Simulation summary

At the r²SCAN+rVV10 level, Pb2(Se2)(SeH)2 (P1) shows an electron DOS effective mass of 0.64 mₑ, an effective density of states at the conduction band edge at room temperature of 1.3e+19 cm^-3, an energy separation between the two lowest conduction bands of 1.03 eV, a m$_h$* of 0.52 mₑ, a valence-band density-of-states effective mass of 0.65 mₑ and an effective valence band density of states (300 K) of 1.3e+19 cm^-3.